Calculated properties

- CuInS2, 2D slab: DFT (PBE) ionization potential (IP) 5.67 eV
- ordered W0.5Mo0.5Te2, 2D slab, +2% equibiaxial in-plane strain: RPBE ionization potential (IP) 4.76 eV
- Cr2I2ClBr3, 2D slab: DFT (r2SCAN) (remark: doubtful) ionization potential (IP) 6.75 eV
- AlTe, 2D slab: DFT (r2SCAN) ionization potential (IP) 5.00 eV
- GeBiInS4, 2D slab: HSEsol (remark: doubtful) ionization potential (IP) 6.49 eV
- ordered GaSe0.5S0.5, 2D slab: DFT (r2SCAN) (remark: doubtful) ionization potential (IP) 6.34 eV
- Sb2Te3, 2D slab: DFT (PBEsol) ionization potential (IP) 4.96 eV
- Hf2ZrS5Se, sheet: DFT (PBEsol) ionization potential (IP) 6.14 eV
- WSe2, sheet: HSE06@PBE ionization potential (IP) 5.27 eV
- ZrTiSnSe6, 2D slab: DFT (PBEsol) ionization potential (IP) 5.58 eV
- GaTe, sheet: DFT (r2SCAN) ionization potential (IP) 5.51 eV
- MoTe2, sheet: MS2 ionization potential (IP) 5.01 eV
- Ti3S5Se, sheet, on the lattice of Hf3S5Se: optB88-vdW (remark: doubtful) ionization potential (IP) 6.13 eV
- Ba2SnGeSe4, 2D slab: HSE06@PBE (remark: doubtful) ionization potential (IP) 3.12 eV
- ZrS2, 2D slab, -1% equibiaxial in-plane strain: DFT (PBE) ionization potential (IP) 6.40 eV
- Sc2SeTe2, sheet: DFT (PBE) ionization potential (IP) 5.26 eV
- ordered In0.5Ga0.5Te, 2D slab: HSE06@PBE (remark: doubtful) ionization potential (IP) 5.63 eV
- InSbSe2Te, 2D slab, same cell size and shape as BiSbSe2Te: DFT (PBEsol) (remark: doubtful) ionization potential (IP) 5.68 eV
- GeSb2Te4, 2D slab, -0.75% equibiaxial in-plane strain: DFT (PBEsol) (remark: doubtful) ionization potential (IP) 4.50 eV
- BiScSTe2, 2D slab, +2% equibiaxial in-plane strain: hybrid DFT (HSE06) (remark: doubtful) ionization potential (IP) 6.47 eV
- SnZrS4, 2D slab: DFT (LDA) ionization potential (IP) 6.75 eV
- IrNbS4, 2D slab: revPBE ionization potential (IP) 5.05 eV
- NbS2I2, 2D slab: DFT (r2SCAN) ionization potential (IP) 5.76 eV
- ordered Mo0.25W0.75Se2, 2D slab: LAK ionization potential (IP) 5.36 eV